Calculated properties

HfZrGe₂O₈ in Pmm2, #25; SevenNet-l3i5 (machine-learned potential); frequency of the lowest Γ-point optical mode (negative values denote imaginary frequencies): -341.0 1/cm
Ge₄N₄OS in Cm, #8; MACE-MPA-0 (machine-learned potential); frequency of the lowest Γ-point optical mode (negative values denote imaginary frequencies): 89.79 1/cm
Ga2AlAs3 in Imm2, -2% biaxial strain in the (001) plane; SevenNet-l3i5 (machine-learned potential); frequency of the lowest Γ-point optical mode (negative values denote imaginary frequencies): 75.95 1/cm
BaHfSn₂O₇ in Imma, #74; PET-OMat-S (machine-learned potential); frequency of the lowest Γ-point optical mode (negative values denote imaginary frequencies): -183.4 1/cm
YInB₂N₄ in Cm, #8; PBE; frequency of the lowest Γ-point optical mode (negative values denote imaginary frequencies): 69.00 1/cm
Sc₂YN₃ in C2/m, #12; PET-OMat-S (machine-learned potential); frequency of the lowest Γ-point optical mode (negative values denote imaginary frequencies): 144.7 1/cm
Sn₂InTaO₆ in P4/mmm, #123; MACE-MPA-0 (machine-learned potential); frequency of the lowest Γ-point optical mode (negative values denote imaginary frequencies): -220.3 1/cm
SnWO₅ in Pmc2₁, #26; PBEsol; frequency of the lowest Γ-point optical mode (negative values denote imaginary frequencies): 37.21 1/cm; mean electronic dielectric constant ε_∞: 3.877; n_∞ (orientational average): 1.969